{"formula": "TlVO2(SO4)·3H2O", "sg": "#4", "case": "p-type carriers", "xc": "HSE06 + spin-orbit coupling", "remark": "The holes are so heavy that they may hop rather than move in bands, which the calculation assumes", "Seebeck coefficient at 300 K (doping 1e+18 per cm³) [μV/K]": 774, "Seebeck coefficient at 300 K (doping 1e+19 per cm³) [μV/K]": 576, "Seebeck coefficient at 300 K (doping 1e+20 per cm³) [μV/K]": 378, "Seebeck coefficient at 300 K (doping 1e+21 per cm³) [μV/K]": 181}
{"formula": "Hf2TiS6 (hafnium titanium sulfide)", "sg": "#12", "case": "electrons as charge carriers", "xc": "r2SCAN + spin-orbit coupling", "remark": "The undoped crystal's own electrons and holes change the coefficient by 10 μV/K or more up to 10¹⁸ per cm³ at 600 K and up to 10¹⁹ at 900 K, and the second set's often at heavier doping and lower temperature too. Those values, of which some even have their sign reversed, hang on the gap, and on giving electrons and holes the same relaxation time. r2SCAN usually makes a gap too narrow. HSE06 gives these bands a gap of 1.28 eV", "Seebeck coefficient at 300 K (doping 1e+18 per cm³) [μV/K]": -598, "Seebeck coefficient at 300 K (doping 1e+19 per cm³) [μV/K]": -400, "Seebeck coefficient at 300 K (doping 1e+20 per cm³) [μV/K]": -211, "Seebeck coefficient at 300 K (doping 1e+21 per cm³) [μV/K]": -78}
{"formula": "Sc2SiO7C", "sg": "#2", "case": "p-type carriers", "xc": "HSE06 + spin-orbit coupling", "remark": "The holes are so heavy that they may hop rather than move in bands, which the calculation assumes", "Seebeck coefficient at 300 K (doping 1e+18 per cm³) [μV/K]": 729, "Seebeck coefficient at 300 K (doping 1e+19 per cm³) [μV/K]": 531, "Seebeck coefficient at 300 K (doping 1e+20 per cm³) [μV/K]": 334, "Seebeck coefficient at 300 K (doping 1e+21 per cm³) [μV/K]": 147}
{"formula": "BiBa4SbO", "sg": "#107", "case": "p-type carriers", "xc": "r2SCAN + spin-orbit coupling", "remark": "The undoped crystal's own electrons and holes change the coefficient by 10 μV/K or more up to 10¹⁹ per cm³ at 900 K, and the second set's often at heavier doping and lower temperature too. Those values hang on the gap, and on giving electrons and holes the same relaxation time. r2SCAN usually makes a gap too narrow. HSE06 gives these bands a gap of 0.70 eV", "Seebeck coefficient at 300 K (doping 1e+18 per cm³) [μV/K]": 354, "Seebeck coefficient at 300 K (doping 1e+19 per cm³) [μV/K]": 173, "Seebeck coefficient at 300 K (doping 1e+20 per cm³) [μV/K]": 55, "Seebeck coefficient at 300 K (doping 1e+21 per cm³) [μV/K]": 27}
{"formula": "bismuth platinate pyrochlore", "case": "electrons as charge carriers", "xc": "r2SCAN + spin-orbit coupling", "remark": "The undoped crystal's own electrons and holes change the coefficient by 10 μV/K or more up to 10¹⁸ per cm³ at 600 K and up to 10²⁰ at 900 K, and the second set's often at heavier doping and lower temperature too. Those values, of which some even have their sign reversed, hang on the gap, and on giving electrons and holes the same relaxation time. r2SCAN usually makes a gap too narrow. HSE06 gives these bands a gap of 1.83 eV", "Seebeck coefficient at 300 K (doping 1e+18 per cm³) [μV/K]": -747, "Seebeck coefficient at 300 K (doping 1e+19 per cm³) [μV/K]": -549, "Seebeck coefficient at 300 K (doping 1e+20 per cm³) [μV/K]": -353, "Seebeck coefficient at 300 K (doping 1e+21 per cm³) [μV/K]": -171}
{"formula": "zinc-blende cadmium sulfide", "case": "p-type carriers", "xc": "HSE06 + spin-orbit coupling", "Seebeck coefficient at 300 K (doping 1e+18 per cm³) [μV/K]": 577, "Seebeck coefficient at 300 K (doping 1e+19 per cm³) [μV/K]": 380, "Seebeck coefficient at 300 K (doping 1e+20 per cm³) [μV/K]": 200, "Seebeck coefficient at 300 K (doping 1e+21 per cm³) [μV/K]": 67}
{"formula": "MgBeSe2 (magnesium beryllium selenide)", "sg": "#8", "case": "electrons as charge carriers", "xc": "HSE06 + spin-orbit coupling", "Seebeck coefficient at 300 K (doping 1e+18 per cm³) [μV/K]": -491, "Seebeck coefficient at 300 K (doping 1e+19 per cm³) [μV/K]": -296, "Seebeck coefficient at 300 K (doping 1e+20 per cm³) [μV/K]": -122, "Seebeck coefficient at 300 K (doping 1e+21 per cm³) [μV/K]": -31}
{"formula": "Cs3BP2", "sg": "C2/c", "case": "holes", "xc": "HSE06 + spin-orbit coupling", "Seebeck coefficient at 300 K (doping 1e+18 per cm³) [μV/K]": 719, "Seebeck coefficient at 300 K (doping 1e+19 per cm³) [μV/K]": 520, "Seebeck coefficient at 300 K (doping 1e+20 per cm³) [μV/K]": 323, "Seebeck coefficient at 300 K (doping 1e+21 per cm³) [μV/K]": 130}
{"formula": "Sr2CaBi2", "sg": "P-3m1", "case": "holes", "xc": "HSE06 + spin-orbit coupling", "Seebeck coefficient at 300 K (doping 1e+18 per cm³) [μV/K]": 370, "Seebeck coefficient at 300 K (doping 1e+19 per cm³) [μV/K]": 195, "Seebeck coefficient at 300 K (doping 1e+20 per cm³) [μV/K]": 73, "Seebeck coefficient at 300 K (doping 1e+21 per cm³) [μV/K]": 18}
{"formula": "TmP5 (thulium pentaphosphide)", "sg": "#11", "case": "electrons as charge carriers", "xc": "DFT-HSE06", "Seebeck coefficient at 300 K (doping 1e+18 per cm³) [μV/K]": -430, "Seebeck coefficient at 300 K (doping 1e+19 per cm³) [μV/K]": -235, "Seebeck coefficient at 300 K (doping 1e+20 per cm³) [μV/K]": -73}
{"formula": "Sc2Ba3TeO9", "sg": "#186", "case": "p-type carriers", "xc": "r2SCAN + spin-orbit coupling", "Seebeck coefficient at 300 K (doping 1e+18 per cm³) [μV/K]": 607, "Seebeck coefficient at 300 K (doping 1e+19 per cm³) [μV/K]": 411, "Seebeck coefficient at 300 K (doping 1e+20 per cm³) [μV/K]": 234, "Seebeck coefficient at 300 K (doping 1e+21 per cm³) [μV/K]": 126}
{"formula": "triclinic W2La2O9", "case": "electrons as charge carriers", "xc": "r2SCAN + spin-orbit coupling", "remark": "The electrons are so heavy that they may hop rather than move in bands, which the calculation assumes", "Seebeck coefficient at 300 K (doping 1e+18 per cm³) [μV/K]": -678, "Seebeck coefficient at 300 K (doping 1e+19 per cm³) [μV/K]": -480, "Seebeck coefficient at 300 K (doping 1e+20 per cm³) [μV/K]": -284, "Seebeck coefficient at 300 K (doping 1e+21 per cm³) [μV/K]": -96}
{"formula": "SrP (strontium phosphide)", "sg": "#189", "case": "electrons as charge carriers", "xc": "HSE06 + spin-orbit coupling", "Seebeck coefficient at 300 K (doping 1e+18 per cm³) [μV/K]": -399, "Seebeck coefficient at 300 K (doping 1e+19 per cm³) [μV/K]": -210, "Seebeck coefficient at 300 K (doping 1e+20 per cm³) [μV/K]": -76, "Seebeck coefficient at 300 K (doping 1e+21 per cm³) [μV/K]": -46}
{"formula": "LaP2 (lanthanum diphosphide)", "sg": "#9", "case": "p-type carriers", "xc": "HSE06 + spin-orbit coupling", "Seebeck coefficient at 300 K (doping 1e+18 per cm³) [μV/K]": 445, "Seebeck coefficient at 300 K (doping 1e+19 per cm³) [μV/K]": 252, "Seebeck coefficient at 300 K (doping 1e+20 per cm³) [μV/K]": 97, "Seebeck coefficient at 300 K (doping 1e+21 per cm³) [μV/K]": 35}
{"formula": "SrLaScO4 (strontium lanthanum scandium oxide)", "sg": "#36", "case": "electrons as charge carriers", "xc": "HSE06 + spin-orbit coupling", "Seebeck coefficient at 300 K (doping 1e+18 per cm³) [μV/K]": -482, "Seebeck coefficient at 300 K (doping 1e+19 per cm³) [μV/K]": -289, "Seebeck coefficient at 300 K (doping 1e+20 per cm³) [μV/K]": -130, "Seebeck coefficient at 300 K (doping 1e+21 per cm³) [μV/K]": -48}
{"formula": "CaTa4O11 (calcium tantalum oxide)", "sg": "#182", "case": "electrons as charge carriers", "xc": "r2SCAN + spin-orbit coupling", "Seebeck coefficient at 300 K (doping 1e+18 per cm³) [μV/K]": -638, "Seebeck coefficient at 300 K (doping 1e+19 per cm³) [μV/K]": -441, "Seebeck coefficient at 300 K (doping 1e+20 per cm³) [μV/K]": -249, "Seebeck coefficient at 300 K (doping 1e+21 per cm³) [μV/K]": -85}